Sc3AgZn2 (P4/mmm) / r²SCAN / unscreened plasma energy of free electrons: 4.19 eV / least unscreened plasma energy over polarisations: 3.94 eV / lowest plasmon: 12.64 eV / plasmonic quality −ε1/ε2 at 633 nm: 0.04 / sunlight absorbed by an opaque piece: 46 % / daylight through a 10 nm film: 35 %
Ca2NiRhSi2 (calcium nickel rhodium silicide) (P-4m2) / r²SCAN / reflectance (450 nm): 37 % / reflectance (550 nm): 50 % / reflectance (633 nm): 52 % / reflectance (650 nm): 51 %
intermetallic Co4Ni15Pd (P4/mmm) / r²SCAN / calculated band gap: 0.00 eV
intermetallic Ni8Ru (I4/mmm) / r²SCAN / net moment: 0.87 μB per atom